DFT results

crystal	space group	case	experimental value	method	remark	result
In7Ir2Y(118) slab	I4/mmm	-	-	r2SCAN+rVV10	-	work function Φ 4.2 eV
Hg(10-14) slab	R-3m	-	Hg (solid, R-3m): work function 4.49 eV	r2SCAN	-	work function Φ 4.4 eV
Cd4Ag7LiSi4S16	P1	-	-	r2SCANh	-	mean atomic volume 22 Å³ per atom
PtTi2Si2	P4/mbm	-	-	r2SCAN	-	ΔEf -0.9 eV atom⁻¹
ordered Cd0.0625Zn0.9375GeAs0.5P1.5	P1	-	-	r2SCANh	-	calculated Eg^SOC 1.81 eV; ρ 4.53 g/cm³; formation energy ΔEcp relative to the most competing phases 7 meV per atom
In4Se3S2	C2/m	-	-	r2SCAN+rVV10	with most of the surface rearranged	Wulff-averaged surface energy 0.337 J/m²; fractional area of the dominant set of symmetry-equivalent faces on the Wulff polyhedron 30 %; equilibrium morphology flatness 1.3; particle elongation (Gibbs–Wulff construction) 1.01; Wulff crystal sphericity 0.90; formation energy of a 5 nm nanoparticle -0.554 eV atom⁻¹
Ni5S8	F-43m	-	-	r2SCAN+rVV10	-	ρ 4.49 g/cm³; formation energy ΔEcp relative to the most competing phases 65 meV per atom; cohesive energy per atom 4.20 eV atom⁻¹; electronic DOS g(EF) 0.41 per eV per atom
Ni6La3Si2(110) slab	Im-3m	-	-	r2SCAN	-	O adsorption energy (r2SCAN) -3.23 eV; C adsorption energy (r2SCAN) 1.26 eV; r²SCAN adsorption energy difference ΔE_C* − ΔE_O* 4.49 eV
Ga7CuPr2	P4mm	-	-	r2SCAN	4f levels left out	calculated band gap Eg 0.0 eV
MnNb(210) slab	Pm-3m	treated as non-magnetic	-	r2SCAN	-	work function Φ 4.0 eV
Zn5Ir3	Cmmm	-	-	r2SCAN	-	mean formation energy of a set of vacancies 0.94 eV
Mg4CdTe5	P3m1	interstitial Na	-	r2SCAN+rVV10	-	relaxation volume Ω_rel of an interstitial sodium atom 19.5 Å3; M_tot(host cell + one Na atom) − M_tot(host cell) 0.00 μB